Crystal & Space group & System & Functional & Result \\
\hline
Zr$_3$Ti$_3$Pb$_2$ & P-6m2 & - & r²SCAN & mean atomic volume 20.8 A^3/atom \\
LiAgPb$_2$S$_3$ & Cm & - & rVV10 & CBM effective mass 0.25 m_e \\
TiHf$_2$NbO$_8$ & Cm & ε_[001] = +1.2%, uniaxial & r²SCAN & calculated energy gap 0.00 eV \\
In$_3$Se$_2$S$_2$ & C2/m & - & GGA-PBEsol & electronic DOS in a window of about ±0.2 eV centered on the Fermi energy 0.175 states/eV per atom \\
Pd$_7$In & I4/mmm & ε_[001] = -3%, uniaxial & r²SCAN & lattice parameter a 4.006 Å; c lattice constant 15.40 Å; crystal density 11.55 g/cm3; ⟨d$_{NN}$⟩ 2.766 Å; shortest bond length from In to its first coordination sphere 2.791 Å; maximum first-shell In–neighbour separation r$_{max}$ 2.833 Å \\
RhCo$_7$ & P-6m2 & - & r²SCAN & lattice parameter a 5.041 Å; c lattice constant 4.060 Å; crystal density 9.581 g/cm3; ⟨d$_{NN}$⟩ 2.479 Å \\
HfZr$_3$Ni$_2$Ge$_2$Si$_2$ & Cm & - & HSE & electronic DOS in a window of about ±0.2 eV centered on the Fermi energy 0.408 states/eV per atom \\
Ni$_4$GeSi$_3$ & P4mm & - & GGA-PBEsol & E$_{form}$ -0.46 eV per atom \\
CaAuMg$_3$ & I4mm & - & MACE-MPA-0 (machine-learned potential) & mean atomic volume 25.2 A^3/atom \\
perovskite rubidium calcium hydride & - & (001) biaxial strain, ε = +0.8% & PBEsol+D3(BJ) & E(ε) − E(0) 0.474 meV per atom; half-trace of the in-plane stress tensor (compression negative) 0.542 GPa \\
BaCaGeS4 & P21/m & - & GGA-PBEsol & calculated energy gap 2.25 eV \\
BeZnTe$_2$ & P-4m2 & (001) biaxial strain, ε = -1.5% & GGA-PBEsol & lowest Γ-point phonon frequency excluding acoustic modes (imaginary reported as negative) 72.68 cm-1; orientationally averaged electronic relative permittivity ε$_r$,∞ 8.260; zero-frequency electronic refractive index (directional average) 2.874 \\
Sc$_2$RuFeO$_6$ & P4/mmm & - & MACE-MPA-0 (machine-learned potential) & mean atomic volume 11.6 A^3/atom \\
alpha-Sr2CrO4 & I4/mmm & spins 120° spiral & BLYP & magnetic moment per atom 0.00 μB per atom \\
Mg$_2$PdO$_3$ & Immm & lattice parameters set to Mg$_2$NiO$_3$ values & PBEsol+DMFT & largest screened d-shell local moment in the paramagnetic phase 1.564 μ_B; max. instantaneous d moment 1.670 μ_B \\
NbCo$_4$Pt & F-43m & - & GGA-PBEsol & lowest Γ-point phonon frequency excluding acoustic modes (imaginary reported as negative) 81.64 cm-1 \\